First-principles data

[rev-vdW-DF2] the reaction AlCl3* → AlCl2* + Cl* on Al/Rh-terminated RhAl(110) precovered with 3.0 PF3 per nm², 1.01 nm² cell (remark: this method missed its lab check on clean surfaces' barriers; the layer rearranges into a higher form than its reference, and a lower one may exist; no saddle was found on the path): energy of the proposed path's top above the adsorbed reactant = 0.22 eV, energy of the proposed path's top relative to the gas-phase reactant = -1.66 eV, energy of the proposed path's top less that on the clean surface, both relative to the gas = 0.30 eV
[rev-vdW-DF2] reaction Mo((CH3)3CN)2(N(CH3)2)2* → Mo((CH3)3CN)(N(CH3)2)2* + (CH3)3CN* on Si-terminated tetragonal MoSi2(112) precovered with 4.8 CH3 per nm², slab cell with a surface area of 1.65 nm² (remark: this method missed its lab check on clean surfaces' barriers; the surface itself rearranges; the layer rearranges into a higher form than its reference, and a lower one may exist; getting through the layer probably has a higher barrier; no saddle, and the path may rise further): energy of the proposed path's top above the adsorbed reactant = 3.44 eV, energy of the proposed path's top relative to the gas-phase reactant = 2.86 eV